## TiFeSb (F4̄3m)
DFT-r2SCAN results
remark: metallic, and in good metals electrons carry most of the heat
bulk over shear modulus: 1.57
longitudinal sound speed: 5.20 km/s
transverse sound speed: 3.05 km/s
mean sound speed: 3.39 km/s
Debye temperature: 385 K
minimum lattice thermal conductivity: 0.92 W/(m K)

## Zr₂Rh₂Ga (Immm)
DFT-r2SCAN results
states at the Fermi level per eV per atom of its element (Zr 4d): 1.15
states at the Fermi level per eV per atom of its element (Rh 4d): 0.35
states at the Fermi level per eV per atom of its element (Ga 4s): 0.050
states at the Fermi level per eV per atom of its element (Ga 4p): 0.46

## La₆CO₂N₂ (C2/m)
DFT-r2SCAN results
states at the Fermi level per eV per atom of its element (La 5d): 0.56
states at the Fermi level per eV per atom of its element (La 4f): 0.067
states at the Fermi level per eV per atom of its element (C 2p): 0.071
states at the Fermi level per eV per atom of its element (O 2p): 0.039
states at the Fermi level per eV per atom of its element (N 2p): 0.038

## C₃₈H₂₄Co₂N₆O₁₀ (P1̄)
r²SCAN+rVV10 results
elastic constant (C44): 26.1 GPa
elastic constant (C55): 19.2 GPa
elastic constant (C66): 6.6 GPa
elastic constant (C14): 4.1 GPa
elastic constant (C15): 6.0 GPa
elastic constant (C16): 1.4 GPa

## Ca₄HoO(BO₃)₃ (Cm)
r²SCAN shifted to the HSE06 gap results
remark: 4f levels left out
onset of direct absorption at 1 per μm: 6.94 eV
computed onset above band gap: 0.70 eV
onset of direct absorption at 10 per μm: 7.63 eV
direct absorption at 589 nm: 0.00 per μm
efficiency of an ideal solar cell 0.5 μm thick by direct absorption: 0.0 %

## BaLaIn4 (F-43m)
DFT-r2SCAN results
wavelength (dip in reflectance): 610 nm
reflectance (dip in reflectance): 52 %

## Y₅AuSn₃ (P6₃/mcm)
DFT-r2SCAN results
nearest neighbours (Y–Au): 2.94 Å
nearest neighbours (Y–Sn): 3.15 Å

## Tb₄HfAl₁₅ (R3̄m)
DFT-r2SCAN results
bulk modulus: 87 GPa